Hg₂Zn₃S₄Se (space group R3m, #160), (11-20) slab, film thickness 7.9 Å by PET-MAD-S 1.6 (machine-learned potential) → E_surf 0.30 J m⁻²
zinc-blende cadmium selenide, (110) slab, film thickness 8.6 Å by RPBE (remark: doubtful: it includes the strain energy of another functional's geometry) → E_surf 0.16 J m⁻²